| Crystal | Case | Method | Remark | Bader atomic charge of the Si atom taking part in the reaction, at the transition state [e] | Bader atomic charge of the H atom taking part in the reaction, at the transition state [e] |
|---|---|---|---|---|---|
| amorphous SiO₂ with a methylated surface, used as a model of SiOCH, having 2.8 Si-CH₃ and 1.4 OH per square nanometer | reaction OH* + Hthd → thd* + H2O (Hthd = 2,2,6,6-tetramethyl-3,5-heptanedione (enol)), 1.45 nm² surface unit cell | r2SCAN+rVV10 | one patch of a glass that a learned potential made; the slab may have a lower form | 3.35 | 0.65 |